Within DFT-r2SCAN, Pt3Yb5 [P63/mcm] is found to have an Yb 5d PDOS at E_F (states/eV/Yb atom) of 0.18, an Yb 4f PDOS at E_F (states/eV/Yb atom) of 1.28 and a Pt 5d PDOS at E_F (states/eV/Pt atom) of 0.10.
Within r²SCAN+U, AlFeMg14O16 [Pmmm] is found to have a modulus of rigidity of 120 GPa, a modulus of elasticity of 290 GPa, a negative ratio of transverse to axial strain of 0.21, a ρ_calc of 3.79 g cm⁻³, a B of 167 GPa and a universal anisotropy index A^U of 0.12.
Mn4O9P2 [P21/c] was studied in DFT-HSE06, where its maximum absolute local magnetic moment on Mn (atomic-sphere integration) equals 4.22 Bohr magnetons.
La4B4Br5 [C2/m] was studied in r²SCAN+rVV10, where its absorption cross section per unit volume of a small sphere in water from 400 to 700 nm equals 13 μm²/μm³ and its absorption cross section per unit volume of a small sphere in water from 700 to 1350 nm equals 10 μm²/μm³.